First-principles data

We ran HSE12s on a (0 0 1)-oriented YRu4P2 surface (space group #136) (t_film = 7.5 Å) (remark: doubtful: it includes the strain energy of another functional's geometry) and found that its surface energy is 2.43 J/m2. We ran LDA on a (10-10)-oriented cesium hydride surface (space group #194) (t_film = 11.2 Å) and found that its surface energy is 0.25 J/m2. We ran optPBE-vdW on a (0 1 0)-oriented PtPdTe2Se2 surface (space group #7) (t_film = 19.6 Å) (remark: doubtful: it includes the strain energy of another functional's geometry) and found that its surface energy is 0.36 J/m2. When the (110) surface of TaMnCo2 (space group Fm-3m) (4.2 Å film) is calculated with vdW-DF-C09 (remark: doubtful: it includes the strain energy of another functional's geometry), the surface energy is 2.97 J/m2. We ran PBEsol on a (1 1 1)-oriented tricopper silicide surface (space group #221) (t_film = 10.4 Å) and found that its surface energy is 1.30 J/m2. When a (10-10)-oriented Hf2Mn3Ga surface (space group #194) (t_film = 4.2 Å) is calculated with HSE06 (remark: doubtful: it includes the strain energy of another functional's geometry), the surface energy is 0.38 J/m2. We ran AM05 on the (010) surface of Au3InSbBi (space group P21/m) (4.1 Å film) (remark: doubtful: it includes the strain energy of another functional's geometry) and found that its surface energy is 0.60 J/m2. When a (1 0 0)-oriented Fe2TlSe2 surface (space group #139) (t_film = 3.6 Å) is calculated with r2SCAN, the surface energy is 0.52 J/m2. When a (1 0 0)-oriented BaGa2Ge2 surface (space group #139) (t_film = 8.9 Å) is calculated with HSE12s (remark: doubtful: it includes the strain energy of another functional's geometry), the surface energy is 0.50 J/m2. When a (1 1 0)-oriented SiN2 surface (space group #205) (t_film = 4.7 Å) is calculated with r2SCAN, the surface energy is 4.76 J/m2. When a (0 1 0)-oriented Zn4SSe3 surface (space group #8) (t_film = 9.8 Å) is calculated with Stillinger-Weber (force field), the surface energy is 0.99 J/m2. When a (0 1 0)-oriented Bi2Te2Se surface (space group #11) (t_film = 4.3 Å) is calculated with HSE06, the surface energy is 0.12 J/m2. When a (11-20)-oriented LaIrZn surface (space group #187) (t_film = 10.8 Å) is calculated with LDA (remark: doubtful: it includes the strain energy of another functional's geometry), the surface energy is 1.31 J/m2. We ran PET-OMAD-S (machine-learned potential) on the (11-20) surface of BaAgBi (space group P63/mmc) (7.4 Å film) and found that its surface energy is 0.65 J/m2. When a (1 0 1)-oriented Pt4NiAg surface (space group #123) (t_film = 10.7 Å) is calculated with r2SCAN+rVV10 (remark: doubtful: it includes the strain energy of another functional's geometry), the surface energy is 2.20 J/m2. We ran HSE12s on a (10-10)-oriented Cs5CuAs2 surface (space group #166) (t_film = 5.3 Å) (remark: doubtful: it includes the strain energy of another functional's geometry) and found that its surface energy is 0.18 J/m2. When the (1 1 0) face of zircon-type praseodymium chromate(V) (t_film = 5.1 Å) is calculated with r2SCAN, the surface energy is 0.70 J/m2. We ran LDA on a (10-10)-oriented URhIn surface (space group #189) (t_film = 18.5 Å) (remark: doubtful: it includes the strain energy of another functional's geometry) and found that its surface energy is 1.68 J/m2. We ran r2SCAN on a (1 1 0)-oriented TaNb2W3 surface (space group #123) (t_film = 9.1 Å) and found that its surface energy is 2.93 J/m2. We ran LDA on a (1 0 0)-oriented MnBiS2Br surface (space group #12) (t_film = 18.7 Å) (remark: not the ground state; doubtful: it includes the strain energy of another functional's geometry) and found that its surface energy is 0.56 J/m2. When a (1 1 0)-oriented HfTi3Cu2 surface (space group #99) (t_film = 8.4 Å) is calculated with PBEsol, the surface energy is 2.16 J/m2. When a (1 0 1)-oriented IrIn2 surface (space group #140) (t_film = 6.4 Å) is calculated with HSE03+SOC (remark: doubtful: it includes the strain energy of another functional's geometry), the surface energy is 0.83 J/m2. When the (11-20) surface of MgZn2P2 (space group P-3m1) (3.9 Å film) is calculated with HSE06, the surface energy is 0.70 J/m2. When a (0 1 0)-oriented Sc2PtSn surface (space group #11) (t_film = 8.8 Å) is calculated with HSE06 (remark: doubtful: it includes the strain energy of another functional's geometry), the surface energy is 1.42 J/m2.